{"formula": "ordered YAs0.2Sb0.8", "sg": "I4/mmm, tetragonal", "xc": "SevenNet-0 (machine-learned potential)", "remark": "without LO-TO splitting", "highest phonon wavenumber at q = 0 (without LO–TO splitting) [1/cm]": 173}
{"formula": "ZrHf2S", "sg": "Cmcm", "xc": "r²SCAN", "electronic DOS in a window of about ±0.4 eV centered on the Fermi energy [states/eV per atom]": 0.555, "Hill shear modulus [GPa]": 63.22, "polycrystalline Young's modulus (Hill) [GPa]": 163.3, "Poisson's ratio (Voigt–Reuss–Hill average)": 0.291, "polycrystalline longitudinal sound velocity [km s⁻¹]": 4.526, "polycrystalline transverse sound velocity [km s⁻¹]": 2.455}
{"formula": "cobalt monoboride (CoB)", "sg": "I41/amd, tetragonal", "case": "cobalt-site manganese, 1-in-16 replacement", "xc": "GGA-PBEsol", "cell length a [angstrom]": 2.916, "unit-cell parameter c [angstrom]": 14.36, "average nearest-neighbor distance at the 7-coordinate dopant site [angstrom]": 2.125, "volume change per atom [%]": 0.470}
{"formula": "MgTaPt2", "sg": "P4/mmm, tetragonal", "xc": "rev-vdW-DF2", "remark": "doubtful: it includes the strain energy of another functional's geometry", "enthalpy of formation [eV atom⁻¹]": -0.73}